r²SCAN gives Ag2HF3 [P-1, No. 2] an electron m* at 8° relative to [10−1] of 0.42 mₑ, an electron m* at 19° relative to [111] of 0.58 mₑ and an electron effective mass at 11° from the normal to the ac plane of 0.66 mₑ. r²SCAN predicts that CaTiGeO5 [C2/c] has an electron effective mass in a direction tilted 3 degrees from the c axis of 0.74 mₑ, an electron effective mass along the b axis of 2.0 mₑ and a me* (3° from a*) of 2.1 mₑ.